Calculated properties

TbCuB5O10 (Ibam) by r²SCAN shifted to the HSE06 gap (remark: 4f levels left out) -> optical absorption edge at 1 μm⁻¹ (direct transitions only) 5.62 eV, theoretical onset energy in excess of the band gap Eg 1.24 eV, optical absorption edge at 10 μm⁻¹ (direct transitions only) 5.96 eV, direct contribution to the absorption coefficient at 589 nm 0.00 per μm, limiting efficiency of a 0.5-micrometre-thick solar cell based on the direct absorption spectrum 0.0 %
YSc3C2Te2 (P3m1) by r2SCAN -> λ at the reflectance dip 460 nm, dip reflectance 30 %
intermetallic MgPd2Ga2 (C2/c) by r2SCAN -> Pd 4d partial density of states at the Fermi level per eV per Pd atom 0.17, Ga 4s partial density of states at the Fermi level per eV per Ga atom 0.050, Ga 4p partial density of states at the Fermi level per eV per Ga atom 0.30
intermetallic Ca3Ag4In4 (Immm) by r2SCAN -> g(EF) 0.44 per eV per atom
Y6CuSb2 (yttrium copper antimonide) (P-62m) by r²SCAN+rVV10 -> density of states at the Fermi energy including spin-orbit interaction 0.64 per eV per atom
intermetallic BaIn3Bi (I4mm) by r²SCAN+rVV10 -> g(EF) 0.37 per eV per atom
Ag5S2F2 (C2/m) by r2SCAN -> electric field gradient Vzz at S 4.62 ×10²¹ V/m², electric field gradient asymmetry η at the sulfur nucleus 0.34, magnitude of the S quadrupole coupling constant 7.75 MHz, highest ν_NQR(S) 3.95 MHz, electric field gradient Vzz at F 5.86 ×10²¹ V/m², electric field gradient asymmetry η at the fluorine nucleus 0.24
intermetallic La2Ag5Al3 (P-4m2) by r2SCAN -> La 5d PDOS per atom integrated over occupied states 2.2, occupied La 5d band centre relative to EF -2.11 eV, La 4f PDOS per atom integrated over occupied states 0.1, occupied La 4f band centre relative to EF -1.70 eV, Ag 4d PDOS per atom integrated over occupied states 9.8, occupied Ag 4d band centre relative to EF -5.10 eV
Fe10O9F11 (Pm) by r²SCAN+U -> average volume per atom 11.1 A^3/atom
Cu3MnS4 (copper manganese sulfide) (I-42m) by r2SCAN -> Cu 3d PDOS per atom integrated over occupied states 9.5, occupied Cu 3d band centre relative to EF -2.48 eV, Mn 3d PDOS per atom integrated over occupied states 5.3, occupied Mn 3d band centre relative to EF -2.87 eV, S 3p PDOS per atom integrated over occupied states 4.9, occupied S 3p band centre relative to EF -3.61 eV
NaGa(SeO4)2 (C2/m) by r2SCAN -> m*_DOS (electrons) 0.55 m_0, conduction band effective density of states Nc at 300 K 1e+19 cm^-3, energy difference between the first and second conduction bands 1.47 eV, effective hole mass 2.3 m_0, hole DOS effective mass 3.2 m_0, valence band effective density of states Nv at 300 K 1.5e+20 cm^-3
CaMg2MoN4 (Pmn21) by r2SCAN -> electron band mass 2.30 m_0